Simulation summary

crystal  system  method  remark  shift of the vacuum level by the adsorbate (relative to the adsorbate-free surface) [eV]
hydroxylated (001) surface of anatase TiO2 with 4.7 terminal OH groups per nm²  adsorbed product of the step OH* + H2S → SH* + H2O, coverage 0.78 per nm²  r2SCAN on r2SCAN+rVV10 geometries  the real surface's full reconstruction is left out; the product may have lower forms  0.24
non-crystalline Al2O3 carrying 7.2 OH per nm² of surface  intact adsorbed Zr(NMe2)4, coverage 0.45 per nm²  r2SCAN on r2SCAN+rVV10 geometries  one small patch, and a learned potential made the glass; the surface is metastable, as it has a lower form; at best metastable, as a reacted form is lower  -0.36
amorphous HfO2 surface at a coverage of 6.7 F atoms per nm²  intact adsorbed MeOH, coverage 0.84 per nm²  r2SCAN on r2SCAN+rVV10 geometries  one small patch, and a learned potential made the glass; the surface is metastable, as it has a lower form; a bond of the surface opens  -0.54
(101) surface of α-cristobalite SiO2 with a single-silanol density of 4.9 nm⁻²  adsorbed product of the step O-Hf(NEtMe)3* + HCOOH → O-Hf(NEtMe)2(O2CH)* + HNEtMe (earlier: Hf(NEtMe)4 binds at O-H and loses NEtMe as HNEtMe), coverage 0.61 per nm²  r2SCAN on r2SCAN+rVV10 geometries  the product may have lower forms  -0.60
(0001) face of hexagonal-phase La2O3 after hydroxylation, with OH at an areal density of 10.0 nm⁻²  adsorbed product of the step O-H* + WF6 → O-WF5* + HF, coverage 0.83 per nm²  r2SCAN on r2SCAN+rVV10 geometries  one of several forms of this termination; the surface is metastable, as it has a lower form; the product may have lower forms  1.67
AlN(0001), with three F for every four top Al atoms  intact adsorbed H2O, coverage 1.00 per nm²  r2SCAN on r2SCAN+rVV10 geometries  the slab has an unscreened polarization field; a bond of the surface opens  0.22
Cu2O(111) (clean surface)  reacted SiCl4 (split into Cl3Si (on Cu and O) and Cl (on Cu)), coverage 0.81 per nm²  r2SCAN on r2SCAN+rVV10 geometries  another termination may be more stable; the surface is metastable, as it has a lower form; includes a rearrangement of the slab; other products may be lower  -0.08
GaN(0001) with OH (θ = 3/4) and H2O (θ = 1/4) coadsorbed on separate top-layer Ga atoms  reacted hexafluoroacetylacetone (enol) (split into C5HF6O2 (with no bond to the surface) and H (on O)), coverage 0.95 per nm²  r2SCAN on r2SCAN+rVV10 geometries  the slab has an unscreened polarization field; the surface is metastable, as it has a lower form; other products may be lower  0.54
Si3N4(0001) (β phase, NH2: 6.0 nm⁻², NH: 6.0 nm⁻²)  intact adsorbed Ti(NMe2)4, coverage 0.67 per nm²  r2SCAN on r2SCAN+rVV10 geometries  -  -0.08